Computed values

CdZnSeTe (R3m)
functional: PET-OMat-S (machine-learned potential)
formation energy: -0.56 eV per atom

HgFeGe2O6 (C222)
functional: PBE+U
formation energy: -1.61 eV per atom

ZrSiO4 (P-4m2)
functional: MACE-MPA-0+D3(BJ) (machine-learned potential)
formation energy: -2.77 eV per atom
measured: ZrSiO4 (zircon, I41/amd): formation enthalpy -2034.2 kJ/mol (298 K)

WVO4 (P-6m2)
functional: vdW-DF-C09
formation energy: -2.29 eV per atom

Sr3Ga (No. 225)
functional: DFT-LDA
formation energy: -0.03 eV per atom

LuGa2AlSe6 (No. 146)
functional: r²SCAN
formation energy: -0.95 eV per atom

C15 ScAl2
functional: PW91
formation energy: -0.51 eV per atom
measured: formation enthalpy -141.6 kJ/mol (reaction calorimetry)

Cu2Ga2SSe3 (No. 156)
functional: PBE+D3(BJ)
formation energy: -0.24 eV per atom